Calculated properties

crystal, symmetry, system, method, remark, direction-averaged residual resistivity per atomic percent in the dilute limit [μΩ cm per at.%]
monoclinic AuAl, "P2_1/m, no. 11", "C at a vacancy of Au near Au on Al's site, replacing one 2e Al atom whose nearest neighbor is Au at 2.61 Å, cell with β = 92°", PBEsol + defect scattering theory, not checked against measurements; may depend on the cell's size, 33.8
orthorhombic TiSi, "Pnma, no. 62", B-vacancy pair (B_{i}–V_{Ti}), PBEsol + defect scattering theory, "not checked against measurements; only the initial slope, as a whole at.% may add far less; only metastable, as the same atoms are lower as a pair", 56.3